Calculated properties

[r²SCAN+rVV10] ZrSSe/HfSe2 heterobilayer (ZrSSe on top, S-Zr-Se from the bottom) with the top layer slid 5/12 of the long cell diagonal from AbC CbA stacking, ABC notation read from the bottom, anion planes capitalized, common strained lattice, AbC AcB reached at 1/3 (remark: not checked against measurements): total energy relative to the AbC AcB stacking = 6.58 meV per unit cell, interlayer distance between facing atomic planes = 3.182 Å, potential step (top vacuum minus bottom vacuum) = -63.7 mV
[r²SCAN with half a core hole] Ga2O3 with an amorphous structure, O atom (neighbours Ga at 1.81 Å (which has 4 O), Ga at 1.82 Å (5 O), Ga at 2.09 Å (6 O)), quenched structure 8, no defects, broadening of 1 eV, energy axis shifted so the ZnO peak matches experiment (remark: such values missed their lab check; a learned potential made the glass): oxygen K-edge photoabsorption onset (defined by σ reaching 0.25 Mb) = 532.56 eV, O K-edge XAS centroid (528–548 eV) = 539.56 eV, energy of the 1st of 3 peaks in the oxygen K-edge X-ray absorption spectrum = 535.0 eV, energy position of oxygen K-edge XANES peak 2 of 3 = 538.9 eV, photon energy at the 3rd of 3 O K-edge absorption maxima = 543.4 eV
[rev-vdW-DF2] Ru(C6H6) adsorbed on the Al/Ru-terminated RuAl(110) surface: q_ads (Bader) = -0.14 e, ΔWF on adsorption, 1.01 nm² per adsorbate = -1.02 eV, highest-frequency harmonic mode of the adsorbate = 3107 cm^-1
[r2SCAN] Nb4N3 (I4/mmm), Y_Nb, energetically preferred site among the inequivalent ones: q_Bader(Y) = 1.72 e, local magnetic moment on Y = 0 μ_B, relaxation volume = 6.4 Å³, shortest Y-N interatomic distance = 2.28 Å
[r2SCAN] interstitial Ge in amorphous SiOCN containing 11% H, q = 0, average of the lowest-energy sites of the cells (remark: this method missed its lab check; the glass is a bond-switching model): dNN of Ge = 1.72 Å
[HSE06] baddeleyite-type HfO2, Sr_Hf-Li_i associate, total magnetization (μB): 0 for q = +1, 1 for q = 0 (remark: one charge is never the lowest (negative U); such energies were too low in their lab check): vertical emission energy for radiative electron capture at charge state +1 = 0.14 eV
[r²SCAN+rVV10//rev-vdW-DF2] the reaction Co(Me-amd)2* → Co(CH3NC(CH3)NCH2)(Me-amd)* + H* on Co/Si-terminated CoSi(100) precovered with 3.8 I per nm², 1.56 nm² cell, Me-amd: N,N'-dimethylacetamidinate (remark: the same calculation in rev-vdW-DF2 missed its lab check on clean surfaces' barriers; the energy of spin polarization is rev-vdW-DF2's; the barrier may be far too high, as the path may not begin at the reactant's lowest pose; the search may have missed a lower arrangement of the layer; the slab's lower magnetic state isn't used; may be bound too weakly, as this method favours another spin): intrinsic activation energy of the surface step, from the adsorbed reactant = 1.75 eV
[r2SCAN] (0001)-oriented V2AlC surface (P63/mmc), MAX-phase structure, 26.2 Å slab, relaxed in the 1×1 cell, cut between atomic planes 2.15 Å apart, with V outermost on one side and Al on the other (remark: r2SCAN probably overstates the clean faces' magnetism): workfunction (on the side cut with V outermost) = 4.77 eV, workfunction (on the side cut with Al outermost) = 4.19 eV
[ωB97M-V/C-PCM//B3LYP-D4] aqueous oxidation of the Si-Ge bond of Si(OH)-Ge at a corner of a ten-atom cage cut from silicon and capped with H, as on a (111) face, with Si elsewhere (a cluster model of SiGe) by peracetic acid, with 3 extra water molecules treated explicitly, 1 mol L⁻¹ etchant, oxidation via a multistep mechanism (remark: this method missed its lab check): relative Gibbs energy of the pre-reactive complex (25 °C, separated reactants as zero) = 25.4 kJ mol⁻¹, Gibbs energy of activation for TS1 measured from the separated reactants (Si-O formation and H transfer, 25 °C) = 80.4 kJ mol⁻¹, relative Gibbs energy of the intermediate adduct (25 °C, separated reactants taken as zero) = 74.2 kJ mol⁻¹, ΔG(isolated reactants → TS2) at 25 °C (Ge-O forms while Si-Ge and O-O break in TS2) = 94.6 kJ mol⁻¹, Gibbs free energy of the product complex relative to the separated reactants at 25 °C = -408.8 kJ mol⁻¹
[rev-vdW-DF2] sublimation 1/4 Mg4(OiPr)4(Me)4(s) → MgC4H10O(g), molecular crystal, space group P2/c, Z = 2 in the primitive cell (remark: this method missed its lab check on differences between like compounds; this functional's sublimation energies depend on the pseudopotentials): static energy of sublimation ΔE_sub, phonons and molecular vibrations excluded = 225.7 kJ mol⁻¹, heat of sublimation at 298 K = 220.4 kJ mol⁻¹
[r2SCAN] 3C-SiC (F-43m), vanadium hopping between interstitial positions, path: the lowest for long-range travel, charge +2 (remark: a change of spin could lower the barrier; a rival form or path lies close; not checked against measurements): activation volume for migration (positive when the barrier increases with pressure) = 2.4 Å³, rate of change of the diffusion barrier with equibiaxial tensile strain in the (001) plane, lowest value over orientations = -116 meV/%, highest slope of migration energy vs. tensile biaxial strain in the (001) plane among hop orientations = 16 meV/%, minimum strain derivative of the migration barrier over orientations, uniaxial stress along [110] (tensile strain positive) = -148 meV/%, maximum strain derivative of the migration barrier over orientations, uniaxial stress along [110] (tensile strain positive) = 109 meV/%
[PBEsol on HSE06 geometries] rutile SnO2, Ga_Sn-Ta_Sn associate, charge +1, spin 1/2, about Cs symmetry, nucleus: Sn with 6 O at 2.06 to 2.07 Å, 4.66 Å from the atom with the most spin: spin density integrated over the atom's Voronoi cell = -0.001 electrons
[rev-vdW-DF2] adsorbed SiHCl3 on the silicon-terminated (110) surface of Mo3Si already bearing 3.7 PF3 per square nanometer, in-plane cell area 1.35 nm² (remark: this method missed its lab check on clean surfaces; it binds differently on the clean surface): adsorption energy relative to that on the clean surface (positive = destabilized) = -0.06 eV
[LC-ωPBE-D3(BJ)/SMD//B3LYP-D4] the aqueous cleavage of the Si-Ge bond of Si(GeH3)2(OH)-GeH3 (a cluster model of SiGe) by F⁻ with NH4⁺, 3 further explicit waters, etchant at 1 mol/L, its parts already together, associative path (remark: this method missed its lab check; ωB97M-V's barriers for Ge and SiGe are far above those from measured etch rates): overall free-energy barrier ΔG‡ (25 °C, largest climb from the reactants or any earlier minimum) = 67.2 kJ mol⁻¹, log10(k_Eyring/s⁻¹) per bond at 25 °C with 1 mol/L pre-associated etchant = 1.0
[HSE06-D3(BJ)//r²SCAN+rVV10] amorphous Si3N4 with 4.3 NH2 and 4.3 NH per nm², etch step (*N)2SiF2 + HF(g) + NH3(g) → (*N)SiF3 + *NH + NH3(g) (HF breaking the Si-N back bond, with NH3 as the proton's relay; once the site has reacted with 1 HF), at the Si that starts bonded to F at 1.59, F at 1.60, N at 1.71 and N at 1.73 Å, whose 1.71 Å bond breaks, 1.16 nm² cell (remark: not checked against measurements; one patch of a glass that a learned potential made; one site of one small amorphous model; the surface is metastable, as it has a lower form): coadsorption energy E_coads of both reactant molecules (negative = bound) = -1.23 eV, ΔEr for the most favorable site identified (isolated reactants → isolated products) = -1.39 eV
[r²SCAN ΔSCF on r²SCAN+rVV10 geometries] AlN(0001) with 3/4 ML of F (1 ML = one per top-layer Al atom), In atom (bonded to 2 C, and to F of the surface) of intact adsorbed InMe3, areal coverage of 1.00 per square nanometer (remark: not checked against measurements; the slab has an unscreened polarization field; partly dissociated, with a bond stretched by over 18%; at best metastable, as a reacted form is lower; a bond of the surface opens): In 3d5/2 binding energy shift relative to In bonded to 3 C in gas-phase trimethylindium = 1.73 eV, initial-state component of the In 3d5/2 CLS relative to In bonded to 3 C in gaseous TMIn = 2.78 eV, In 3d5/2 final-state shift ΔEfs, referenced to In bonded to 3 C in the free TMIn molecule = -1.05 eV